Calculated properties

rev-vdW-DF2 run on Pt3 Se6 Te2 V1 in P3m1, No. 156, -1% [11-20] uniaxial strain (remark: doubtful: the cells may differ in a second way, such as a distortion that only some of them made, so their differences needn't come from the stated change) finished: density of states within about 0.4 eV of the Fermi energy = 0.476 states/eV per atom